Calculated properties

| Compound | Symmetry | Case | Functional | Remark | Compression modulus [GPa] |
|---|---|---|---|---|---|
| trigonal niobium subcarbide | #164 | - | PBEsol | - | 234 |
| monoclinic SnLa4AsTe2 | #10 | - | MACE-MPA-0 (machine-learned potential) | - | 51 |
| orthorhombic GaAg7 | #69 | - | GFN1-xTB (tight binding) | - | 99 |
| tetragonal ZnRu3Hf4 | #123 | - | PBEsol | - | 184 |
| trigonal InZnRbCl6 | #149 | - | PBEsol+D3 | - | 20 |
| Au2GaSb2 | Cmc21 | - | r2SCAN | - | 67 |
| Hf4Si2AsS | P-6m2 | - | MACE-MPA-0 (machine-learned potential) | - | 114 |
| Co2PdPt4 | I4mm | - | EAM (force field) | - | 249 |
| tetragonal Al5Co4Nb | #123 | - | PET-OMat-S (machine-learned potential) | - | 167 |
| trigonal Ga8N3As4Sb | #156 | - | MACE-MPA-0 (machine-learned potential) | - | 67 |
| tetragonal FeLuNS | #123 | - | r2SCAN | not the ground state | 125 |
| cubic Y2CaO4 | #227 | on the lattice of CaLa2O4 | r2SCAN | - | 56 |
| TaAu6Sb | P4/mmm | - | PBEsol | - | 146 |
| trigonal ZnPt2Ge2 | #164 | - | PET-OMat-S (machine-learned potential) | - | 123 |
| orthorhombic Sn5C4O | #71 | - | PBEsol | - | 147 |
| monoclinic Zr2HfCu2S8 | #12 | - | PET-OMat-S (machine-learned potential) | - | 60 |